Simulation summary

crystal  space group  system  functional  average DOS within approximately ±0.4 eV of the Fermi level [states/eV per atom]
cubic LaSc$_{2}$O$_{4}$  Fd-3m  -  HSE06 hybrid DFT  0.311
triclinic LaAu$_{3}$As$_{2}$  P-1  point defect Zr$_{\mathrm{La}}$, substitution level 1/4  BEEF-vdW  0.286
tetragonal W$_{2}$Ir$_{3}$Zn  P4/mmm  neutral point defect W$_{\mathrm{Zn}}$, 24-atom simulation cell  r2SCAN meta-GGA  0.371
trigonal Pt$_{5}$S$_{4}$Se$_{5}$Te  P3m1  -  HSE06+D3(BJ)  0.134
orthorhombic Sc$_{3}$PtC  Imma  neutral point defect V$_{\mathrm{Pt}}$, 30-atom simulation cell  DFT (PBEsol)  0.865
monoclinic HfTa$_{2}$Nb$_{2}$C$_{5}$  C2/m  neutral point defect C$_{\mathrm{i}}$, 30-atom simulation cell  DFT (PBEsol)  0.302
Pt8Ag  I4/mmm  neutral Pt vacancy (next to 10 Pt), 27-atom cell  r2SCAN+D3(BJ)  1.128
tetragonal Y$_{3}$AgZn$_{2}$  P4/mmm  -  DFT (PBEsol)  0.859